{"formula": "wurtzite AlN", "sg": "P63mc", "case": "Tc on Al's site, charge -2, spin 2, about Cs symmetry, nucleus: Al with 4 N at 1.81 to 1.90 Å, 3.24 Å from the atom with the most spin", "xc": "HSE", "quadrupole coupling eQVzz/h of ²⁷Al [MHz]": -5.21, "field-gradient asymmetry η": 0.22, "net spin on the atom (in its Voronoi cell) [electrons]": 0.015, "net s spin on the atom (in its PAW sphere) [electrons]": 0.002, "net p spin on the atom (in its PAW sphere) [electrons]": 0.003, "net d spin on the atom (in its PAW sphere) [electrons]": 0.004}